Within DFT (LDA), In-doped polar orthorhombic HfO2 (Pca2₁) with In on 6.25% of cation sites and charge-compensating vacancies on 1.56% of O sites ((001) film at +2% biaxial strain, one quasi-random Hf30In2O63 cell, single domain, axis 1 the long one and 3 along the polarization as counted from fluorite) (remark: not checked against measurements) is found to have a stiffness coefficient C44 of 85 GPa, a stiffness coefficient C55 of 78 GPa and a stiffness coefficient C66 of 109 GPa.
Sc-doped polar orthorhombic ZrO2 (Pca2₁) with Sc on 6.25% of cation sites and charge-compensating vacancies on 1.56% of O sites ((001) film at -2% biaxial strain, one quasi-random Zr30Sc2O63 cell, single domain, axis 1 the long one and 3 along the polarization as counted from fluorite) was studied in DFT (LDA) (remark: not checked against measurements), where its stiffness coefficient C44 equals 79 GPa, its stiffness coefficient C55 equals 93 GPa and its stiffness coefficient C66 equals 132 GPa.
polar orthorhombic (Pca21) HfO2 ((101) film at +1% biaxial strain, single domain, axis 1 the long one and 3 along the polarization as counted from fluorite) was studied in DFT (LDA) (remark: not checked against measurements), where its stiffness coefficient C44 equals 93 GPa, its stiffness coefficient C55 equals 96 GPa and its stiffness coefficient C66 equals 138 GPa.
Mg-doped polar orthorhombic ZrO2 (Pca2₁) with Mg on 3.12% of cation sites and charge-compensating vacancies on 1.56% of O sites ((111) film at 0% biaxial strain, one quasi-random Zr31MgO63 cell, single domain, axis 1 the long one and 3 along the polarization as counted from fluorite) was studied in r2SCAN+rVV10 (remark: not checked against measurements), where its stiffness coefficient C44 equals 81 GPa, its stiffness coefficient C55 equals 79 GPa and its stiffness coefficient C66 equals 115 GPa.
Within DFT-PBEsol, polar orthorhombic (Pca21) ZrO2 with Ca on 3.12% of the cation sites and Ta on 6.25% of the cation sites (stress-free, one quasi-random Zr29Ta2CaO64 cell, single domain, axis 1 the long one and 3 along the polarization as counted from fluorite) (remark: not checked against measurements) is found to have a stiffness coefficient C44 of 80 GPa, a stiffness coefficient C55 of 83 GPa and a stiffness coefficient C66 of 119 GPa.
polar orthorhombic (Pca21) Hf0.5Zr0.5O2 with Gd on 12.5% of the cation sites and Nb on 12.5% of the cation sites (stress-free, one quasi-random Hf12Zr12Gd4Nb4O64 cell, single domain, axis 1 the long one and 3 along the polarization as counted from fluorite) was studied in DFT (LDA) (remark: not checked against measurements), where its stiffness coefficient C44 equals 84 GPa, its stiffness coefficient C55 equals 86 GPa and its stiffness coefficient C66 equals 126 GPa.
Within DFT-r2SCAN, Sc-doped polar orthorhombic Hf0.5Zr0.5O2 (Pca2₁) with Sc on 12.5% of cation sites and charge-compensating vacancies on 3.12% of O sites ((001) film at 0% biaxial strain, one quasi-random Hf14Zr14Sc4O62 cell, single domain, axis 1 the long one and 3 along the polarization as counted from fluorite) (remark: not checked against measurements) is found to have a stiffness coefficient C44 of 71 GPa, a stiffness coefficient C55 of 57 GPa and a stiffness coefficient C66 of 92 GPa.
polar orthorhombic (Pca21) HfO2 with Ba on 3.12% of the cation sites and Nb on 6.25% of the cation sites (stress-free, one quasi-random Hf29Nb2BaO64 cell, single domain, axis 1 the long one and 3 along the polarization as counted from fluorite) was studied in DFT (LDA) (remark: not checked against measurements), where its stiffness coefficient C44 equals 91 GPa, its stiffness coefficient C55 equals 95 GPa and its stiffness coefficient C66 equals 133 GPa.